Calculated properties

BaSrHfTiO<sub>6</sub> (space group P4/nmm) by MACE-MPA-0 (machine-learned potential) -> mean atomic volume 13.7 Å^3/atom
Si3N4, (0001) film, about 7 Å thick by DFT (LDA) -> valence band maximum below the vacuum level 5.99 eV
alpha-lithium nitridoborate, Si at the B position, on 1 of 4 sublattice sites by HSEsol -> computed largest eigenvalue gap in the neighborhood of the Fermi level 1.208 eV, computed energy of the lowest unoccupied state relative to the highest occupied state 1.208 eV, total spin moment per cell 1 Bohr magnetons, highest spin magnetic moment among all atomic sites 0.148 Bohr magnetons
WTiO<sub>4</sub> (space group I-4m2), (100) surface, film 3.9 angstroms in thickness by WC -> electronic density of states near the Fermi level (within about 0.2 eV) 0.507 states/eV per atom
MnP-type PdGe (space group Pnma), (010) surface, 7.2 Å film by DFT-PBE -> electron work function 4.48 eV
AgCuNiSn (space group Pmn21), (100) surface, 6.7 Å film by DFT-r2SCAN (remark: doubtful: it includes the strain energy of another functional's geometry) -> specific surface energy 1.09 J/m2
RhAuPb<sub>4</sub> (space group I422), (100) surface, film 7.1 angstroms in thickness by DFT-PBEsol -> electron work function 3.63 eV
HfTiNO (space group R3m) by DFT (LDA) -> electronic density of states near the Fermi level (within about 0.4 eV) 0.411 states/eV per atom
rock-salt lead sulphide, (001) surface, film 5.9 angstroms in thickness by DFT-PBEsol -> average nearest-neighbor distance 2.661 Å, film thickness t from the outermost nuclear positions 2.800 Å, minimum atomic pair distance r<sub>min</sub> 2.661 Å
Sn<sub>2</sub>Pb<sub>3</sub>Si<sub>3</sub> (space group P3m1) by DFT-PBE (remark: doubtful) -> electronic density of states near the Fermi level (within about 0.2 eV) 0.330 states/eV per atom
Ga<sub>2</sub>Al<sub>2</sub>SnO<sub>8</sub> (space group C2/m), neutral missing Ga atom, 39-atom supercell, referenced to the pure elements by DFT-r2SCAN -> E<sub>f</sub> 10.47 eV
WMoN2 (space group P63/mmc), neutral W vacancy, 32-atom cell, from the pure elements by PW91 (remark: doubtful: it includes the strain energy of another functional's geometry) -> E<sub>f</sub> 0.18 eV
In<sub>3</sub>Ga<sub>2</sub>AsSb<sub>4</sub> (space group Cm) by PET-MAD-S 1.6 (machine-learned potential) -> shear modulus (VRH average) 24.63 GPa, Hill Young's modulus E<sub>H</sub> 62.72 GPa, highest phonon frequency at q = 0 for the cell used in the calculation 220.0 cm-1
Zr<sub>2</sub>Au (space group I4/mmm) by DFT-PBE -> mean Fermi velocity ⟨v<sub>F</sub>⟩ 4.177 10⁵ m/s
GaAlN2 (space group Pmn21) by DFT-PBE -> computed band-gap energy 2.77 eV
cubic K<sub>2</sub>Sn<sub>2</sub>O<sub>3</sub>, neutral missing O atom, 28-atom simulation cell by HSE06@PBE -> computed largest eigenvalue gap in the neighborhood of the Fermi level 1.080 eV, computed energy of the lowest unoccupied state relative to the highest occupied state 1.080 eV
ruthenium metal (Ru), (10-10)-oriented film, approx. thickness 12 Å, Ni instead of the outermost Ru by DFT-PBEsol -> electron work function 5.15 eV
indium(II) telluride (InTe) (space group P-6m2), nanosheet, 1 layer thick by r²SCAN+D3(BJ) -> cleavage energy 0.23 J/m2
PdNiSi2 (space group Pmn21), (100) surface, 6.8 Å film by MACE-MPA-0 (machine-learned potential) -> specific surface energy 1.53 J/m2
TaWMo<sub>2</sub>S<sub>8</sub> (space group Cm), nanosheet, 2-layer slab by rev-vdW-DF2 -> electron work function 5.97 eV
rock-salt ScN (space group Fm-3m), neutral N vacancy, 32-atom cell, N-rich by DFT-PBE -> E<sub>f</sub> 3.27 eV
indium gallium zinc oxide (InGaZnO<sub>4</sub>) (space group R3m), Si at the Ga position, on 1 of 4 sublattice sites by DFT-PBEsol -> substitutional energy -1.09 eV
AuCuBi (space group P4/nmm) by DFT-PBEsol -> electronic density of states near the Fermi level (within about 0.2 eV) 0.375 states/eV per atom
Mg2Cd2SnSiO8 (space group Imm2) by DFT-PBEsol -> hole effective mass (harmonic mean over directions) 1.168 m_e, formation energy referenced to the F-43m phases of Mg<sub>4</sub>SnSiO<sub>8</sub> and Cd<sub>4</sub>SnSiO<sub>8</sub> 33.47 meV/atom